ScInO3 (P63/mmc) by PBEsol (remark: doubtful) -> hole conductivity effective mass (directional harmonic mean) 0.671 m0
ZrSc5AlAs2 (Amm2) by OFR2 (remark: doubtful: it includes the strain energy of another functional's geometry) -> formation energy per atom -0.8 eV atom⁻¹
Sn3Sb2Se3Te3 (C2/m) by r2SCAN -> formation energy per atom -0.2 eV atom⁻¹
NbPtS2TeSe (P1), P1 chemical order, 60% hetero-pairs by r²SCAN+D3(BJ) -> mean atomic volume 22 Å^3/atom